Computed values

reduced-density amorphous InGaZnO₄ (ρ = 5.24 g cm⁻³), O atom (bonded to 1 In, 1 Ga and 1 Zn; 2.26 Å from the defect) at interstitial H (charge -1; as H on metal; nearest metals Ga at 1.6 Å, Ga at 1.8 Å, Ga at 2.6 Å, Zn at 2.7 Å and Zn at 3.4 Å) by HSE06 on r2SCAN geometries (remark: such values missed their lab check; a learned potential made the glass; usually not the lowest form at this charge) → oxygen-17 quadrupolar coupling C_Q 5.19 MHz